DFT results

Crystal & Symmetry & Case & Functional & Remark & Result \\
\hline
MoC & P-6m2 & dissolved Zn, rich limits set by the pure elements or spontaneous vacancies, ignoring other compounds & RPBE on r²SCAN geometries & the same calculation in r2SCAN missed its lab check; this route is in doubt & equilibrium activation energy Q for diffusion via Mo vacancies in the Mo-rich limit, measured from its lowest-energy site 7.74 eV; equilibrium E$_a$ for Mo-vacancy-assisted diffusion from the ground-state site, C-rich 7.37 eV \\
molybdenum mononitride & Pnma, orthorhombic & Y dissolved, rich limits from the elemental reference phases or the onset of spontaneous vacancy formation, neglecting secondary compound phases & PBEsol on r²SCAN geometries & the same calculation in r2SCAN missed its lab check; the perfect host can distort, which makes this less sure; this route is in doubt & equilibrium activation energy Q for diffusion via Mo vacancies in the Mo-rich limit, measured from its lowest-energy site 3.82 eV; equilibrium E$_a$ for Mo-vacancy-assisted diffusion from the ground-state site, N-rich 2.75 eV \\
moly disilicide & I4/mmm, tetragonal & Cr dissolved, rich limits from the elemental reference phases or the onset of spontaneous vacancy formation, neglecting secondary compound phases & r2SCAN meta-GGA & this method missed its lab check; may not be converged with the cell's size; this route is in doubt & equilibrium activation energy Q for diffusion via Mo vacancies in the Mo-rich limit, measured from its lowest-energy site 10.34 eV; equilibrium E$_a$ for Mo-vacancy-assisted diffusion from the ground-state site, Si-rich 8.92 eV \\
molybdenum hemicarbide & Pbcn, orthorhombic & V dissolved, rich limits from the elemental reference phases or the onset of spontaneous vacancy formation, neglecting secondary compound phases & r2SCAN meta-GGA & this method missed its lab check; this route is in doubt & equilibrium activation energy Q for diffusion via Mo vacancies in the Mo-rich limit, measured from its lowest-energy site 5.05 eV; equilibrium E$_a$ for Mo-vacancy-assisted diffusion from the ground-state site, C-rich 4.79 eV \\